r2SCAN+rVV10 run on 4-atom Mn cluster on the W(110) surface, lowest-energy 3D or upright configuration (remark: its magnetic state differs between methods) finished: shortest Mn-Mn bond length in the cluster = 2.65 Å, distance to the nearest surface W atom = 2.60 Å, cluster charge by Bader (QTAIM) partitioning = 0.68 e, cluster-projected net spin moment, Hirshfeld scheme = 7.9 μ_B, adhesion energy relative to the free cluster frozen in its supported geometry (positive = bound) = 8.96 eV
r2SCAN+rVV10 run on 3-atom Mn cluster on the Ru(0001) surface, most stable flat-lying geometry finished: shortest Mn-Mn bond length in the cluster = 2.86 Å, distance to the nearest surface Ru atom = 2.51 Å, cluster charge by Bader (QTAIM) partitioning = 1.43 e, cluster-projected net spin moment, Hirshfeld scheme = 4.3 μ_B, adhesion energy relative to the free cluster frozen in its supported geometry (positive = bound) = 9.20 eV
r2SCAN+rVV10 run on a 2-atom Mn cluster on bare TiN(100), lowest flat-lying form finished: shortest Mn-Mn bond length in the cluster = 2.68 Å, distance to the nearest surface N atom = 2.01 Å, cluster charge by Bader (QTAIM) partitioning = 0.27 e, cluster-projected net spin moment, Hirshfeld scheme = 9.4 μ_B, adhesion energy relative to the free cluster frozen in its supported geometry (positive = bound) = 3.50 eV
r2SCAN+rVV10 run on cluster of 4 Mn atoms on a WS2 monolayer, lowest-energy 3D or upright configuration finished: shortest Mn-Mn bond length in the cluster = 2.64 Å, distance to the nearest surface S atom = 2.37 Å, cluster charge by Bader (QTAIM) partitioning = 1.57 e, cluster-projected net spin moment, Hirshfeld scheme = 8.2 μ_B, adhesion energy relative to the free cluster frozen in its supported geometry (positive = bound) = 2.07 eV
DFT (PBEsol) run on adsorbed manganese cluster of 6 atoms on clean distorted cubic TaN(100), lowest-energy 3D or upright configuration (remark: a soft, vacancy-free slab, unlike the real crystal) finished: shortest Mn-Mn bond length in the cluster = 2.27 Å, distance to the nearest surface N atom = 1.86 Å, cluster charge by Bader (QTAIM) partitioning = 0.81 e, cluster-projected net spin moment, Hirshfeld scheme = 4.5 μ_B, adhesion energy relative to the free cluster frozen in its supported geometry (positive = bound) = 11.06 eV
r2SCAN+rVV10 run on cluster of 2 Mn atoms on a WSe2 monolayer, lowest-energy 3D or upright configuration (remark: the heaped form may be barely stable, or a saddle) finished: shortest Mn-Mn bond length in the cluster = 2.61 Å, distance to the nearest surface Se atom = 2.62 Å, cluster charge by Bader (QTAIM) partitioning = 0.49 e, cluster-projected net spin moment, Hirshfeld scheme = 9.5 μ_B, adhesion energy relative to the free cluster frozen in its supported geometry (positive = bound) = 0.80 eV